First-principles data

Task: estimate the r2SCAN meta-GGA result for an O atom (bonded to 2 In and 2 Zn; to 2 In and 1 Zn without the defect; 3.97 Å from the defect) at an O vacancy holding two H (charge +2; as one H on metal and a hydroxyl; the missing O was bonded to 2 Ga and 1 Zn; nearest metals Ga at 1.8 Å, Zn at 1.9 Å, Ga at 2.0 Å, Ga at 3.2 Å and Ga at 3.4 Å) in amorphous In-Ga-Zn oxide (In:Ga:Zn = 1:1:4) (remark: such values missed their lab check; a learned potential made the glass).
Answer: C_Q (e²qQ/h) of ¹⁷O -2.13 MHz and asymmetry parameter of the nuclear quadrupole interaction 0.70

Task: estimate the transition-state theory on rev-vdW-DF2//r²SCAN+rVV10 result for the reaction NH2* + FC6H4NH2 → C6H5FN* + NH3 on amorphous Si3N4 with 4.3 NH2 and 4.3 NH per nm² (1.16 nm² cell, gas at 10 Pa) (remark: not checked against measurements; its edge-sharing tetrahedra may be unusually reactive; one patch of a glass that a learned potential made; the slab has a lower form; with estimated vibrations).
Answer: activation energy from the local Arrhenius slope for gaseous product desorption at 250 °C 0.47 eV and lg(k$_{des}$/s⁻¹) for gaseous product desorption, T = 250 °C 11.7

Task: estimate the r²SCAN ΔSCF on r²SCAN+rVV10 geometries result for a surface Si atom (bonded to 5 Ni and Si, and to N of the adsorbate; 1.6 Å below the adsorbate-free surface's top heavy atom) beside reacted NF3 (split into N (on Ni and Si) and 3 × F (on Si)) on pristine (010) facet of Pnma NiSi (smallest lattice constant b) (surface coverage 0.89 nm⁻²) (remark: its lab check passed, but had no case like this; the thin slab distorts; the surface is metastable, as it has a lower form; other products may be lower).
Answer: Si 2p3/2 core-level binding energy relative to E$_F$ (calibrated against one experimental peak) 99.83 eV, Si 2p3/2 chemical shift referenced to the substrate's own Si 2p3/2 line 0.26 eV, initial-state term of ΔE$_B$(Si 2p3/2) relative to the substrate line 0.10 eV and final-state contribution to the Si 2p3/2 core-level shift relative to the substrate peak 0.16 eV

Task: estimate the rev-vdW-DF2 result for the reaction NH* → H* + N* on Si-terminated TaSi2(10-12).
Answer: d$_{TS}$(N-H), breaking bond 1.50 Å, ν$_{imag}$ of the transition state (magnitude, slab frozen) 1436 cm^-1, net charge on the adsorbate at the saddle point (Bader partitioning) -1.61 e and ZPE correction to E$_a$,fwd -0.18 eV

Task: estimate the PW6B95-D3(BJ)//ωB97X-D3(BJ) result for the gas-phase ligand exchange Zn(CH3)2 + Zn(C2H5)2 → Zn(C2H5)(CH3) + Zn(C2H5)(CH3) (remark: not checked against measurements).
Answer: ΔH‡ (298 K, singlet path, vs. separated reactants) 13.7 kJ mol⁻¹

Q: What does transition-state theory with Eckart tunneling on r²SCAN-D4//ωB97X-D3(BJ) give for the gas-phase reaction CH3C(O)OH + Si(NH2)4 → NH3 + Si(NH2)3(OC(O)(CH3)) (second reactant: a molecular model of an amino group; surface modeled: silicon nitride) (remark: not checked against measurements; overstated, as the saddle lies below the reactants)?
A: The log10 rate constant (cm3 molecule-1 s-1, 100 °C, high-P limit) is -11.3, the log10 rate constant (cm3 molecule-1 s-1, 200 °C, high-P limit) is -12.1, the log10 rate constant (cm3 molecule-1 s-1, 300 °C, high-P limit) is -12.6 and the log10 rate constant (cm3 molecule-1 s-1, 400 °C, high-P limit) is -12.9.

Q: What does B2GP-PLYP-D3(BJ)//ωB97X-D3(BJ) give for the gas-phase dissociative electron attachment e⁻ + MoOCl(NEtMe) → MoCl(NEtMe)⁻ + O (remark: not checked against measurements; a ground state's spin is unsure)?
A: The minimum energy thermochemically required for the reaction at 0 K is 5.77 eV.

Q: What does PBE0-D3(BJ)/SMD//B3LYP-D4 give for the SiF$_2$(OH)(CH$_3$) + H$_2$O reaction yielding CH$_4$ + SiF$_2$(OH)$_2$ in water (un-ionized molecules at 1 M in pure water, without explicit solvation) (remark: checked against only a few measurements)?
A: The ΔG$_{rxn}$ at 25 °C is -82.9 kJ mol⁻¹.

Q: What does DFT (PBEsol) give for polar Pca2₁ ZrO$_2$ containing Mg on 3.12% of cation sites together with compensating O-site vacancies on 1.56% of O sites (biaxially strained (0%) (001) film, one Zr$_{31}$MgO$_{63}$ special quasi-random supercell, monodomain state, direction 1 the long axis and direction 3 the polar axis, with P measured from fluorite) (remark: not checked against measurements)?
A: The C11 is 347 GPa, the C22 is 363 GPa, the C33 is 362 GPa, the C23 is 123 GPa, the C13 is 109 GPa and the C12 is 138 GPa.

Task: estimate the r²SCAN+rVV10 result for the Mo_6 cluster on a 1T-SnS$_2$ monolayer (remark: this method missed its lab check; reactions weren't searched for, so a lower one may exist).
Answer: energy of the surface-bond-breaking configuration relative to the lowest-energy intact configuration -7.96 eV

Q: What does harmonic transition-state theory on r²SCAN+rVV10//rev-vdW-DF2 give for WOI$_2$* → WI$_2$* + O* on W(110) (remark: the same calculation in rev-vdW-DF2 missed its lab check on barriers; a bond is so stretched that an adsorbate may be little more than its pieces; further bonds break past the saddle)?
A: The log₁₀(k_−1/s⁻¹), reverse step, per site with θ = 1 for each reacting adsorbate, T = 300 °C is -1.1.

Task: estimate the RPBE//rev-vdW-DF2 result for the reaction Ru(EtCp)2* + O* → Ru(cyclo[C(CHCH3)CHCHCHCH])(EtCp)* + OH* on Ru(10-11) (remark: this method puts whole depositions too far uphill).
Answer: reaction energy with each species adsorbed separately -1.00 eV

Task: estimate the r²SCAN ΔSCF on r²SCAN+rVV10 geometries result for a Cl atom (bonded to Hf, and to Hf of the surface; one of 2 alike) of intact adsorbed HfCl4 on pristine monoclinic HfO$_2$($\bar{1}$11) (surface coverage 0.76 nm⁻²) (remark: not checked against measurements; partly dissociated, with a bond stretched by over 18%).
Answer: Cl 2p3/2 BE shift (reference: Cl attached to Hf in HfCl$_4$ vapor) -2.35 eV, initial-state term of ΔE$_B$(Cl 2p3/2) relative to Cl attached to Hf in HfCl$_4$ gas -1.09 eV and electronic relaxation part of the chlorine 2p3/2 XPS shift, referenced to Cl attached to Hf in HfCl$_4$ vapour -1.26 eV

Task: estimate the HSE06-D3(BJ) on r²SCAN+rVV10 geometries result for a parallel bilayer of SnSe2 on HfSe2 in AbC AbC stacking (sites lettered from the bottom, anions in capitals, strained to a common lattice) (remark: not checked against measurements).
Answer: electrostatic potential difference (vacuum above minus vacuum below) -33.4 mV

Task: estimate the r²SCAN+rVV10 result for tetragonal (P42/nmc) HfO2 with Ca on 3.12% of the cation sites and compensating vacancies on 1.56% of the O sites (clamped to the polar phase's (001) plane at -1% biaxial strain, in its own lowest orientation, one quasi-random Hf31CaO63 cell).
Answer: calculated density 10.438 g cm⁻³ and ω$_{eff}$ of the polar phonons 162 cm^-1

Task: estimate the r²SCAN+rVV10 result for one H2O molecule in non-crystalline Ta$_3$N$_5$ (solute at rest in its lowest-energy site in one amorphous cell, centred 2.05 Å from the nearest atom of the solute-free host, minimum solute–host separation r(H–N) = 1.62 Å) (remark: a learned potential made the glass; bonds of the glass change; for the intact gas, which may also react with the glass).
Answer: 7th highest harmonic frequency from the guest-only partial Hessian 470 cm^-1, 8th highest harmonic frequency from the guest-only partial Hessian 310 cm^-1 and 9th highest harmonic frequency from the guest-only partial Hessian 290 cm^-1

Q: What does ωB97M-V/SMD//B3LYP-D4 give for HF + Hf(OH)$_3$(OAl(OH)$_2$(H$_2$O)) → Al(OH)$_3$(H$_2$O) + HfF(OH)$_3$ (in water) (un-ionized molecules at 1 M in pure water, without explicit solvation) (remark: checked against only a few measurements; the continuum hydrates HF too weakly)?
A: The ΔG$_{rxn}$ at 25 °C is -42.3 kJ mol⁻¹ and the Δ$_r$E (electronic) is -20.5 kJ mol⁻¹.

Q: What does r²SCAN+rVV10 on rescaled r²SCAN geometries give for B migration by the interstitial mechanism in RuAl in Pm-3m (remark: not checked against measurements)?
A: The migration barrier for 3D diffusion without ZPE correction is 1.41 eV and the E$_m$ for 3D diffusion (incl. r2SCAN ZPE) is 1.37 eV.

Q: What does r2SCAN meta-GGA give for Y$_3$Os$_8$B$_6$ in No. 69 (crystal structure from r²SCAN, cell edges a, b, c in order of increasing length)?
A: The G/A (ballistic) across (001) is 0.473 ×10¹⁵ S/m², the G/A (ballistic) across (100) is 0.491 ×10¹⁵ S/m², the G/A (ballistic) across (010) is 0.438 ×10¹⁵ S/m², the G/A (ballistic) across (110) is 0.482 ×10¹⁵ S/m², the G/A (ballistic) across (101) is 0.491 ×10¹⁵ S/m² and the G/A (ballistic) across (011) is 0.467 ×10¹⁵ S/m².

Task: estimate the optB88-vdW//r²SCAN+rVV10 result for the reaction Mo(C6H6)2 → C12H11Mo* + H* (by C-H scission) at a full inhibitor layer of acetic acid (bound by AcOH → C2H3O* + O* + ½ H2; 3.9 per nm²), less one molecule per cell, on Mo(110) (clean surface) (A = 1.54 nm² per cell) (remark: not checked against measurements; a spectator ligand has slipped on or left its metal; a structure isn't fully relaxed; an unconfirmed saddle; the inhibitors move aside, over an unknown barrier).
Answer: energy of the transition state with respect to the separated reactants -0.97 eV and ΔE$_{TS}$, inhibited minus uninhibited surface, each at its best site 1.66 eV

Q: What does B3LYP-D4/C-PCM with 12 explicit outer waters give for [TiO(C$_2$H$_3$O$_2$)$_2$(H$_2$O)$_2$](aq) (pentagonal bipyramidal, singlet, ligand bound by 4 carboxyl O; ligand, in any protonation state: acetate)?
A: The average bond distance between Ti and the carboxyl O of the ligand is 2.158 Å, the average Ti–O(oxo) bond length is 1.658 Å, the ⟨r(Ti–OH2)⟩ is 2.164 Å, the number of solute–outer water hydrogen bonds with the solute as donor is 4 and the number of H-bonds accepted from outer-shell waters is 6.

Task: estimate the transition-state theory on r²SCAN+rVV10 (no better than guessing on published processes) result for the initial uptake of tetrakis(dimethylamido)hafnium after the inhibitor (dimethylamino)trimethylsilane (100 Pa; a full layer wherever it stays) on disordered RuO2 layer on Ru(0001), with 3.8 OH per nm² (a model of ruthenium's native oxide) versus amorphous HfO2 with 6.7 OH per nm² (p$_{precursor}$ = 10 Pa) (remark: this method missed its lab check on sticking probabilities; first steps on ideal surfaces, not a film's selectivity; one patch of a glass that a learned potential made; the limits are for a further step that takes 1 s or no time; this approach missed its lab check on selectivity; uptake on HfO2 is rough; uptake on oxidised Ru is rough).
Answer: lower limit of log10(uptake rate on oxidized Ru / uptake rate on HfO$_2$) at 150 °C -12.2, lower limit of log10(uptake rate on oxidized Ru / uptake rate on HfO$_2$) at 250 °C -9.5, upper limit of the common logarithm of the ratio of the uptake rate on oxidized ruthenium to that on HfO$_2$ at 150 °C 2.1 and upper limit of the common logarithm of the ratio of the uptake rate on oxidized ruthenium to that on HfO$_2$ at 250 °C 2.3

Q: What does RPBE on r²SCAN geometries give for slip along [010] on the (001) plane of Ag$_3$Sn in No. 59 (cut between planes with d = 1.70 Å, axes chosen so that a > c > b) (remark: not checked against measurements)?
A: The γ$_{usf}$ with in-plane atomic positions held fixed and relaxation along the plane normal is 584 mJ/m².

Task: estimate the r2SCAN meta-GGA result for an O atom (bonded to 3 Ga and 1 Zn; to 2 Ga and 1 Zn without the defect; 3.29 Å from the defect) at interstitial H (charge -1; as a hydroxyl; nearest metals Ga at 2.4 Å, Zn at 2.4 Å, Ga at 2.7 Å, Ga at 2.9 Å and Ga at 2.9 Å) in amorphous Ga-Zn oxide (Ga:Zn = 2:1) (remark: not checked against measurements; a learned potential made the glass; metals trap two of the electrons, and in HSE06 such forms are almost never as stable as charge +1; includes a lasting rearrangement of the glass; without the cell's charged background, about 0.2 eV higher per unit of positive charge; with the core hole its sign may differ).
Answer: initial-state O 1s core-level binding energy shift relative to the O average in the defect-free film -0.71 eV and O 1s binding energy shift in the initial-state approximation, relative to the same atom without the defect -0.19 eV

Q: What does r2SCAN meta-GGA give for a Si dangling bond (backed by three Si) near the interface of Al2O3 on Si(001) (0.9 Å into the Si from interface 1, the upper (001) face of Si against Al2O3, total charge 0, reaction: Si-H + H2O → Si-OH + H2) (remark: one path at one site in one model; a route with other bond changes is lower; not checked against measurements)?
A: The activation barrier in the forward direction is 1.62 eV and the barrier height for the reverse reaction is 1.92 eV.

Q: What does CCSD(T)//ωB97X-D3(BJ) give for the gas-phase ion-pair formation e⁻ + GaH2F → GaH2⁺ + F⁻ + e⁻ (remark: not checked against measurements)?
A: The minimum energy thermochemically required for the reaction at 0 K is 9.40 eV.

Q: What does scalar-relativistic r²SCAN give for the Li–Os pair (neutral atoms, isolated) (lowest electronic state found, positive when Os carries the partial positive charge)?
A: The electric dipole moment at an internuclear distance of 0.4 Å is 1.25 D, the electric dipole moment at an internuclear distance of 0.45 Å is 1.42 D, the electric dipole moment at an internuclear distance of 0.5 Å is 1.58 D, the electric dipole moment at an internuclear distance of 0.6 Å is 1.86 D, the electric dipole moment at an internuclear distance of 0.7 Å is 1.98 D and the electric dipole moment at an internuclear distance of 0.8 Å is 1.88 D.

Q: What does r²SCAN+rVV10 on rescaled r²SCAN geometries give for F$_\text{i}$ in Rh (metallic rhodium) in No. 225 (energetically favored site, fluorine surrounded by 4 Rh, supplied by HF decomposition giving off H$_2$) (remark: not checked against measurements)?
A: The heat of solution without zero-point correction is 5.24 eV and the impurity solution energy after r2SCAN zero-point correction is 5.21 eV.

Task: estimate the transition-state theory on r²SCAN+rVV10 result for the reaction CH3* + H* → CH4(g) (recombinative desorption) at an atom of a step's edge and the lower terrace's nearest (Si-CH3 and C-H) on otherwise H-covered 4H-SiC(000-1) with bilayer steps (2.62 nm² cell) (remark: this method missed its lab check on barriers; a state with two lone dangling bonds may have a lower, spin-polarized form).
Answer: base-10 logarithm of the barrier-crossing rate constant in s⁻¹ at 1100 °C 2.0, base-10 logarithm of the barrier-crossing rate constant in s⁻¹ at 1350 °C 3.8 and base-10 logarithm of the barrier-crossing rate constant in s⁻¹ at 1600 °C 5.2

Task: estimate the transition-state theory on r²SCAN+rVV10 result for the reaction O-H* + SiMe3(OMe) → O-SiMe3* + MeOH (SiMe3(OMe) = methoxytrimethylsilane) on a-Al$_2$O$_3$ with an OH site density of 7.2 sites/nm² (surface cell area 1.11 nm², p = 10 Pa) (remark: this method missed its lab check on sticking probabilities; crowded by its periodic images; one patch of a glass that a learned potential made; the slab has a lower form).
Answer: activation energy of the reaction from the adsorbed state, from the local Arrhenius slope at 250 °C 1.31 eV, log₁₀ of the Arrhenius prefactor for the surface reaction starting from the adsorbed state, in s⁻¹, at 250 °C 12.7, log10 of the first-order rate constant for reaction of the adsorbed species, in s⁻¹, at 250 °C 0.0, log10(k_−1/s⁻¹) for the reverse step at 250 °C 6.1 and log10 of the reactive sticking probability at 250 °C -8.8

Q: What does rev-vdW-DF2 give for single-layer GaSe covered by an antiparallel ZrSe$_2$ monolayer in the AbbA AcB arrangement (stacking listed bottom to top, anions in uppercase, layers strained to a common in-plane lattice constant) (remark: not checked against measurements; sensitive to the choice of valence shells)?
A: The stacking energy relative to AbbA BaC is 60.17 meV per unit cell and the vertical separation between the closest atomic planes of neighboring layers is 3.703 Å.

Task: estimate the PW6B95-D3(BJ)//ωB97X-D3(BJ) result for the gas-phase reaction MoOCl4 + SiF(OH)(OSiH3)2 → Mo(OSiF(OSiH3)2)(OH)Cl4 (second reactant: a molecular model of a silanol beside a fluoride; surface modeled: silica) (remark: not checked against measurements).
Answer: ΔH of reaction at 298 K 28.0 kJ mol⁻¹